Calculated properties

At the r²SCAN level, Mn replacing Si at the (011) twin boundary in NiSi with the MnP structure (on a Si site at a distance of 0.9 Å from the grain boundary plane, 1 solute atom per 0.66 nm² of boundary) (remark: not checked against measurements) shows an E_seg vs. substitutional solute in bulk NiSi (E_seg < 0: segregation favored) of 0.13 eV.